Computed values

Formula, Space group, System, Method, Result
TaNbC2, P-6m2, -, DFT (PBEsol), density of states within about 0.2 eV of the Fermi level 0.441 states/eV per atom; mean Fermi velocity 6.032 10⁵ m/s
MnFeP2 (manganese iron phosphide), "Pmn2_1, No. 31", "(010)-oriented surface, thickness t = 15.5 Å", DFT (r2SCAN), density of states within about 0.2 eV of the Fermi level 0.547 states/eV per atom; spin polarisation near the Fermi level -53.66 %; largest spin moment on one atom 2.762 μB
Li-Bi compound LiBi2, "Cmcm, No. 63", "(010)-oriented surface, thickness t = 22.9 Å", rVV10, density of states within about 0.2 eV of the Fermi level 0.376 states/eV per atom
WGe2 (tungsten germanide), "I4/mmm, No. 139", "(100)-oriented surface, thickness t = 5.0 Å", DFT (PBEsol), density of states within about 0.2 eV of the Fermi level 0.500 states/eV per atom
LaNiBN, "P4/nmm, No. 129", -, DFT (PBE), density of states within about 0.2 eV of the Fermi level 0.453 states/eV per atom
In, "P6_3/mmc, No. 194", "(10-10)-oriented surface, thickness t = 11.4 Å", PBE+rVV10L, density of states within about 0.2 eV of the Fermi level 0.505 states/eV per atom
Si3Ge2Sn, "P3m1, No. 156", -, DFT (PBEsol), density of states within about 0.2 eV of the Fermi level 0.095 states/eV per atom; shear modulus (Hill average) 41.84 GPa; Young's modulus (Hill average) 105.1 GPa; elastic constant C11 129.2 GPa; elastic constant C12 46.10 GPa; elastic constant C13 36.88 GPa
hexagonal HfB2, -, "(11-20)-oriented surface, thickness t = 7.8 Å", DFT (r2SCAN), density of states within about 0.2 eV of the Fermi level 0.395 states/eV per atom